rev-vdW-DF2//r²SCAN+rVV10 run on WCl5 on amorphous SiO2 with 4.1 OH/nm², coverage 0.69 per nm², intact (remark: the same calculation in r2SCAN+rVV10 missed its lab check; one small patch, and a learned potential made the glass; the surface is metastable, as it has a lower form) finished: E_slab+ads − E_slab − E_ads,free = -0.94 eV